DFT results

r2SCAN on HSE06 geometries run on wurtzite gallium nitride [P6_3mc], Ni-on-Ga substitution (NiGa), charge -1, spin 1, about C1 symmetry, nucleus: Ga with 4 N at 1.90 to 1.96 Å, 3.21 Å from the atom with the most spin finished: quadrupole coupling eQVzz/h of ⁶⁹Ga = -13.7 MHz, net spin on the atom (in its Voronoi cell) = -0.001 electrons